Computed values

| compound | case | functional | remark | O 1s binding energy shift in the initial-state approximation, relative to the O mean in the pristine film [eV] | initial-state O 1s core-level binding energy shift relative to the same atom in the defect-free structure [eV] |
|---|---|---|---|---|---|
| a-InGaZnO$_{4}$ cooled at a rate of 270 × 10¹² K/s | O atom (bonded to 1 In, 1 Ga and 1 Zn; 3.43 Å from the defect) at an O vacancy holding one H (charge -1; as H on metal; the missing O was bonded to 1 In, 1 Ga and 2 Zn; nearest metals Ga at 1.9 Å, Zn at 2.1 Å, In at 2.3 Å, Ga at 2.4 Å and Zn at 2.5 Å) | DFT-r2SCAN | not checked against measurements; a learned potential made the glass; metals trap two of the electrons, and in HSE06 such forms are almost never as stable as charge +1; without the cell's charged background, about 0.2 eV higher per unit of positive charge; with the core hole its sign may differ | -0.23 | 0.02 |